DFT results

* Co3Sn2S2(0001) surface (No. 166): r²SCAN surface energy γ 0.6 J/m2
* MnCo2Ga3(102) surface (No. 123): r²SCAN surface energy γ 1.6 J/m2